Calculations on LiMg2SbP (Immm) with r2SCAN yield a transparency bandwidth above the lowest plasmon energy of 0.00 eV, an energy width of the hyperbolic regime of 1.63 eV, a CIELAB chroma C*_ab of 11, a lightness L* of 57, a CIELAB a* of 11 and a b* of -3.
Calculations on Li4CuZnSi2 (P-4m2) with r2SCAN yield a transparency bandwidth above the lowest plasmon energy of 0.58 eV, an energy width of the hyperbolic regime of 0.00 eV, a CIELAB chroma C*_ab of 26, a lightness L* of 57, a CIELAB a* of -8 and a b* of -25.
Calculations on Sr3C6F5 (P-6m2) with r2SCAN yield a transparency bandwidth above the lowest plasmon energy of 1.59 eV, an energy width of the hyperbolic regime of 2.01 eV, a CIELAB chroma C*_ab of 82, a lightness L* of 71, a CIELAB a* of 8 and a b* of 81.
With r²SCAN+rVV10, we obtain for In3SnO6 (Ia-3) a transparency bandwidth above the lowest plasmon energy of 3.03 eV, an energy width of the hyperbolic regime of 0.00 eV, a CIELAB chroma C*_ab of 25, a lightness L* of 14, a CIELAB a* of 15 and a b* of -20.
Calculations on Mg4Zr7N11 (C2/m) with r²SCAN+rVV10 yield a transparency bandwidth above the lowest plasmon energy of 0.74 eV, an energy width of the hyperbolic regime of 0.41 eV, a CIELAB chroma C*_ab of 14, a lightness L* of 45, a CIELAB a* of 6 and a b* of -13.
Calculations on Na3GaVO4 (P3m1) with r2SCAN yield a transparency bandwidth above the lowest plasmon energy of 1.38 eV, a CIELAB chroma C*_ab of 15, a lightness L* of 34, a CIELAB a* of 15, a b* of 0.0 and a plasma energy (minimum over polarisation directions) of 0.07 eV.
Calculations on Ca2YP2 (P-3m1) with r2SCAN yield a transparency bandwidth above the lowest plasmon energy of 0.58 eV, an energy width of the hyperbolic regime of 0.35 eV, a CIELAB chroma C*_ab of 9, a lightness L* of 67, a CIELAB a* of -5 and a b* of 7.
Calculations on SrCuPH (P4/nmm) with r²SCAN+rVV10 yield a transparency bandwidth above the lowest plasmon energy of 0.27 eV, an energy width of the hyperbolic regime of 0.53 eV, a CIELAB chroma C*_ab of 4, a lightness L* of 53, a CIELAB a* of -4 and a b* of 2.
With r2SCAN, we obtain for Ag3Br (I4/mmm) a transparency bandwidth above the lowest plasmon energy of 0.00 eV, an energy width of the hyperbolic regime of 0.69 eV, a CIELAB chroma C*_ab of 3, a lightness L* of 64, a CIELAB a* of -2 and a b* of 2.